DFT results

GGA-PBE predicts that La1 Sm1 [No. 166] has a volume of 37.1 Å³ per atom.
PET-OMat-S (machine-learned potential) predicts that Al1 As1 Ga3 P2 Sb1 [No. 25] has a volume of 23.6 Å³ per atom.
PET-OMat-S (machine-learned potential) gives Ba1 O6 Pb1 Ti2 [No. 225] a volume of 12.8 Å³ per atom.
SevenNet-0 (machine-learned potential) gives Cd1 Mn3 Te4 [No. 164] (+3% uniaxial strain along [11-20]) (remark: not the ground state) a volume of 25.0 Å³ per atom.
GGA-PBEsol gives K2 O4 Zn1 Zr1 [No. 216] (at 1.5 GPa) a volume of 21.5 Å³ per atom.
PET-OMat-S (machine-learned potential) predicts that Al1 B1 In2 N6 Sc2 [No. 8] has a volume of 12.4 Å³ per atom.
SevenNet-0+D3(BJ) (machine-learned potential) gives Li2 O6 Ti1 W1 [No. 146] (at 6 GPa) a volume of 10.0 Å³ per atom.
GGA-PBE gives Ca4 O5 Zn1 [No. 139] (-0.8% uniaxial strain along [001]) a volume of 13.4 Å³ per atom.